| formula | space group | case | method | remark | result |
|---|---|---|---|---|---|
| HF + SiH2(SiH3)2 → SiH2F(SiH3) + SiH4 (in water) | - | in pure water, 1 M undissociated molecules, continuum solvation only | PBE0-D3(BJ)/SMD//B3LYP-D4 | checked against only a few measurements; the continuum hydrates HF too weakly | ΔG of reaction (25 °C) -81.4 kJ mol⁻¹ |
| polar o-ZrO2 with 3.12% of the cations replaced by Ba and 1.56% of the O sites left vacant as compensation | - | (001) film biaxially strained by 0%, one Zr31BaO63 SQS, P reversal in 32 f.u., lowest path found, path unconstrained | HSE06 on r²SCAN+rVV10 geometries | - | calculated band gap (at the transition state) 5.30 eV |
| cubic InP | F-43m, cubic | Be_In at the (111) intrinsic stacking fault, charge state -1 | HSE06 on r²SCAN geometries (VASP) | not checked against measurements; uncertain by about 0.005 eV from the potential step across the fault | dopant segregation energy at the site closest to the fault plane, taken from the side of the polar fault with the lower dopant energy, negative values meaning segregation is favored 0.051 eV; minimum segregation energy over sites near the planar fault, for the side of the polar fault on which the defect has the lower energy, negative if bound to the fault 0.034 eV |
| an extra Mg atom in amorphous GeO2 | - | charge +2, mean over cells | DD-PBE0 on r²SCAN geometries | not checked against measurements; a learned potential made the glass | diffusion barrier for 10 Å of travel starting at the global-minimum site 1.58 eV |
| Si3N4 | - | recoiling Si atom, β-Si3N4 structure, bonded to 4 N, 182-atom cell at 0 K, kicked about 3° off [10-10], 51° from pointing at a bonded neighbour, on a line that passes 1.1 Å from the Si atom 2.8 Å ahead, one trajectory after a recoil of 35.7 eV | r²SCAN molecular dynamics | - | PKA kinetic energy at t = 3.59 fs 30.66 eV; PKA kinetic energy at t = 5.06 fs 27.23 eV; PKA kinetic energy at t = 7.39 fs 22.83 eV; PKA kinetic energy at t = 10.83 fs 17.69 eV; PKA kinetic energy at t = 16.9 fs 9.70 eV; PKA kinetic energy at t = 24.93 fs 5.14 eV |
| diamond cubic Si | - | pair made of substitutional platinum and the oxygen interstitial, charge +1, Cs symmetry, local vibrational mode: the highest of 2, an asymmetric Si-O-Si stretch | PBEsol at r²SCAN's lattice | - | vibrational wavenumber in the harmonic approximation using a cell with 64 sites and a single k point 1087 1/cm |
| rutile SnO2 | - | vacancy-assisted diffusion of substitutional chlorine on oxygen sites, path: the lowest for long-range travel, charge +3 | PBEsol | a rival form or path lies close; not checked against measurements | migration volume (positive if pressure raises the barrier) 0.5 Å³; strain derivative of the migration barrier for biaxial strain in the (001) plane (tensile positive) 33 meV/%; lowest (signed) strain coefficient of the migration energy among orientations, under uniaxial tension along [100] -6 meV/%; highest change in migration barrier per unit tensile strain over all orientations, uniaxial stress along [100] 19 meV/% |
| HfSiO4 | I41/amd | interstitial H next to interstitial H, charge -1, spin 1/2, about C2 symmetry, nucleus: O with 1 Si at 1.64 Å and 2 Hf at 2.12 to 2.31 Å, 1.98 Å from the atom with the most spin, mean of 2 alike | r²SCAN on HSE06 geometries | this charge is never the stable one | site spin magnetisation (Voronoi-cell integration) 0.049 electrons |